Computed values

Crystal, System, Theory, Remark, Result
the gas-phase reaction RuCp2 + Si(OH)3(Si(OH)3) → Ru(Si(OH)3)Cp + Si(OH)3(cyclo[CHCHCHCHCH]), "second reactant: a molecular model of an oxygen vacancy, which is an Si-Si bond; surface modeled: silica", ωB97M-V//ωB97X-D3(BJ), not checked against measurements, singlet TS enthalpy at 298 K with respect to the isolated reactants (step 1 of 2) 158.0 kJ/mol
m-HfO2, "N_i, charge +1, C1 symmetry, local vibrational mode: the only one", DFT-r2SCAN, -, fractional contribution of the defect's nitrogen atom to the kinetic energy of the mode 0.51; mode kinetic energy fraction on O at 1.46 Å from the defect's N 0.33; mode kinetic energy fraction on O at 1.53 Å from the defect's N 0.11
fragmentation pathway [MnCl(CO)2]⁺ → Mn(CO)2 + [Cl]⁺ (gas phase), -, ωB97M-V//ωB97X-D3(BJ), not checked against measurements, dissociation energy (T = 0 K) 10.58 eV
gaseous RhCp(NCMe)⁺, "doublet, cation of: (acetonitrile)(cyclopentadienyl)rhodium", ωB97X-D3(BJ), -, net Hirshfeld charge on the Rh atom 0.47 e; sum of Hirshfeld atomic charges over the C5H5 ligand 0.27 e; Hirshfeld charge on the acetonitrile ligand 0.26 e; Hirshfeld atomic spin population of rhodium 0.70; Hirshfeld ρ_spin(Cp) 0.26; Hirshfeld spin population on the acetonitrile ligand 0.04